- InBiS3 (space group Pnma): r²SCAN+rVV10 Bader partial charge averaged over Bi sites 1.35 e, Bader partial charge averaged over In sites 1.44 e, Bader partial charge averaged over S sites -0.93 e
- Ta2NiPd6 (space group Fmmm): r2SCAN absorption cross section per unit volume of a small sphere in water from 400 to 700 nm 11 μm²/μm³, absorption cross section per unit volume of a small sphere in water from 700 to 1350 nm 4.1 μm²/μm³